DFT results

Formula, Space group, System, Functional, Remark, Electron effective mass m* [m_e]
ordered Cs₀.₅Rb₀.₅BrCl₂, R3̄m, superlattice with a 2 + 2 repeat, PBEsol, -, 0.93
AuLa₂LiO₂TeS, Pmm2, superlattice with a 1 + 1 repeat, vdW-DF2, -, 0.28
Al₂SeSCl₂, Pm, -, r2SCAN+D3(BJ), doubtful, 0.40
Ag4SiGeS2Te4, Cm, 1 + 1 superlattice, MS-B86bl, doubtful: the gap is so narrow that the bands may be inverted, 0.12